First-principles data

At the r2SCAN level, cubic V6FeGa (Pm-3, #200) shows a bulk modulus of 174 GPa.
At the r2SCAN level, trigonal BaCaMg2Si2 (P-3m1, #164) shows a resistivity times mean free path along worst axis of 109 ×10⁻¹⁶ Ω m².